Simulation summary

When a (110)-oriented SrTiO3/SrSnO3 perovskite superlattice (1/1 stacking of cation planes, stress-free, space group P21, pseudocubic axes a ≤ b, single domain, 0 K, fixed strain) is calculated with r2SCAN+rVV10 with PBEsol's Born charges and ε∞ (remark: this method missed its lab check; omits the quantum motion that keeps real SrTiO3 non-polar), the dielectric constant κ normal to the layers, averaged over the field range ±1 MV/cm is 31.9, the electric-field-induced polarisation along the stacking direction at 1 MV/cm is 2.73 μC cm⁻² and the volumetric energy density on charging to 1 MV cm⁻¹ perpendicular to the layer planes is 1.36 J/cm³.

When an O atom (bonded to 4 In; 3.31 Å from the defect) at interstitial H (charge -1; as a hydroxyl; nearest metals In at 2.5 Å, In at 2.6 Å, In at 2.6 Å, In at 2.7 Å and In at 3.0 Å) in amorphous In2O3 is calculated with HSE06 on r2SCAN geometries (remark: such values missed their lab check; a learned potential made the glass; it may ionize in a larger cell; metals trap two of the electrons, and in HSE06 such forms are almost never as stable as charge +1; includes a lasting rearrangement of the glass), the C_Q (e²qQ/h) of ¹⁷O is 3.23 MHz.

When Co_i migration in sinoite (disilicon dinitride oxide) (path: the lowest for long-range travel along one line, charge +1) is calculated with DFT (r2SCAN) (remark: a rival form or path lies close; the supercell may bias an open shell's anisotropy; a doubtful electronic state; it may have changed its form; not checked against measurements), the Em at -2% biaxial (001) in-plane strain is 0.574 eV.

We ran PBEsol ΔSCF on HSE06 geometries on a C atom (bonded to 1 P at 1.92 Å and 3 Si at 1.92 to 1.95 Å; bonded to the added P; 1.2 Å into the 4H-SiC from the interface at the Si face (0001) of 4H-SiC) at a Si dangling bond (backed by three C) with P in place of the Si (charge 0; 0.5 Å into the 4H-SiC from the interface at the Si face (0001) of 4H-SiC) in a stack of SiO2 on the polar faces of 4H-SiC (model 3) (remark: atoms' shifts narrowly missed their lab check; one small model of the interface) and found that its ΔBE (C 1s, same atom, with defect minus without) is 0.29 eV, its initial-state term of ΔEB(C 1s) relative to the same atom in the defect-free model is 0.42 eV and its final-state contribution to the C 1s core-level shift relative to the same atom without the defect is -0.13 eV.